formula	space group	case	functional	energy in PBEsol above the mixture of its competing phases [meV per atom]
tetragonal PrNiRhAs2	#129	compare: mixture	PBEsol against the same mixture relaxed again	-78
tetragonal ordered MoGe0.75Si1.25	#129	compare: mixture	PBEsol against the same mixture relaxed again	2
tetragonal Sc9Bi5O5	#85	compare: mixture	PBEsol against the same mixture relaxed again	4
cubic Sn16OTe15	#229	compare: mixture	PBEsol against the same mixture relaxed again	74
trigonal Ti2C	#164	compare: mixture	PBEsol against the same mixture relaxed again	56